Calculated properties

formula, symmetry, functional, result
Cs2MnTaS4, Fddd, HSE06 hybrid DFT, calculated Eg^dir 0.92 eV
Ag2Nb3TeS6, Amm2, r2SCAN meta-GGA, atomic volume 19.8 Å3/atom
C11H12Cl3N2O2PS, No. 2, r²SCAN+rVV10, atomic volume 11.6 Å3/atom
pyrite-type PbO2, No. 205, r2SCAN meta-GGA, B/G 2.49; longitudinal acoustic velocity 4.91 km/s; shear-wave speed cs 2.51 km/s; average sound velocity 2.81 km/s; Debye temp. 357 K; κ_min 1.0 W m-1 K-1